Calculated properties

a mean-field microkinetic model on r2SCAN+rVV10//rev-vdW-DF2 (worse than guessing on published processes) gives thermal ALD of Rh on Rh(211) from [RhCl(CO)2]2, then Si2H6 (doses: 10 Pa for 2 s then 100 Pa for 10 s, with 5 s purges) (remark: this model missed its lab check; every site acts as a step edge in the model; the model has no sink for the precursor's carbon, so any that stays limits growth; some by-products' volatility is assumed; saturation is unsure, as dense layers rebuild the surface; the slab's lower magnetic state isn't used; self-limited growth, with solid RhSi favoured; the cycles swing, perhaps falsely, and their mean is taken) a net Rh growth per cycle (100 °C) of 1.5 atoms/nm².
a mean-field microkinetic model on r2SCAN+rVV10//rev-vdW-DF2 (worse than guessing on published processes) predicts that thermal ALD of RhAl on Al/Rh-terminated RhAl(110) from Rh(C2H4)2Cp, then Al(CH3)2Cl, then H2 (doses: 10 Pa for 2 s then 100 Pa for 10 s then 100 Pa for 10 s, with 5 s purges) (remark: this model missed its lab check; the model has no sink for the precursor's carbon, so any that stays limits growth; self-limited growth) has a net Rh growth per cycle (200 °C) of 0.80 atoms/nm².